Within LDA, barium-doped tetragonal Hf0.5Zr0.5O2 (space group P42/nmc) with Ba on 6.25% of its cation sites and compensating vacancies on 3.12% of its O sites (Hf15Zr15Ba2O62 SQS supercell, one configuration, matched to the polar phase's (111) plane at -2% biaxial strain, own lowest-energy orientation) (remark: not checked against measurements; the tetragonal cell is distorted, and is tetragonal only on average) is found to have a mean optical dielectric constant of 5.24. Within r2SCAN, Te-doped tetragonal ZrO2 (P42/nmc) with 12.5% of the cation sites substituted (fully relaxed, single Zr28Te4O64 SQS) (remark: not checked against measurements; the tetragonal cell is distorted, and is tetragonal only on average; the cell is held, and may deform if free) is found to have a mean optical dielectric constant of 5.20. bismuth-doped tetragonal ZrO2 (space group P42/nmc) with Bi on 18.8% of its cation sites and compensating vacancies on 4.69% of its O sites (fully relaxed, single Zr26Bi6O61 SQS) was studied in PBEsol (remark: not checked against measurements; the tetragonal cell is distorted, and is tetragonal only on average; the cell is held, and may deform if free), where its mean optical dielectric constant equals 5.90. Within LDA, gadolinium-doped tetragonal Hf0.5Zr0.5O2 (space group P42/nmc) with Gd on 12.5% of its cation sites and compensating vacancies on 3.12% of its O sites (fully relaxed, single Hf14Zr14Gd4O62 SQS) (remark: not checked against measurements; the tetragonal cell is distorted, and is tetragonal only on average; nearer to cubic than to tetragonal) is found to have a mean optical dielectric constant of 5.26. Within r2SCAN, HfO2 in the polar orthorhombic Pca2_1 structure with Gd replacing 6.25% and Sc replacing 6.25% of the cations, charge-balanced by vacancies on 3.12% of the O sites (fully relaxed, single Hf28Gd2Sc2O62 SQS) (remark: not checked against measurements) is found to have a mean optical dielectric constant of 4.62. monoclinic P21/c HfO2 with 6.25% anion-site N doping and 3.12% of O sites vacant for charge compensation (Hf32O58N4 supercell, zero stress) was studied in HSE06 (remark: not checked against measurements), where its mean optical dielectric constant equals 4.38. Within PBEsol, lanthanum and tungsten co-doped ZrO2, monoclinic P21/c polymorph, 6.25% and 3.12% of cation sites respectively (fully relaxed, single Zr29La2WO64 SQS) (remark: not checked against measurements) is found to have a mean optical dielectric constant of 5.36. polar orthorhombic (Pca21) Hf0.5Zr0.5O2 with La on 3.12% of the cation sites and Ta on 3.12% of the cation sites (fully relaxed, single Hf15Zr15LaTaO64 SQS) was studied in LDA (remark: not checked against measurements), where its mean optical dielectric constant equals 5.35.